Simulation summary

* an N vacancy with added H and F near the interface of Si3N4 on the polar faces of GaN, 1.2 Å into the amorphous Si3N4 from interface 1, the Ga face, (0001), of GaN against Si3N4: r2SCAN (remark: one site in one model; not checked against measurements) passivation energy relative to molecular H2 and F2, EF at GaN mid-gap, negative when exothermic -4.96 eV, passivation reaction energy (negative if exothermic) from HF (Fermi level at mid-gap of GaN) -2.15 eV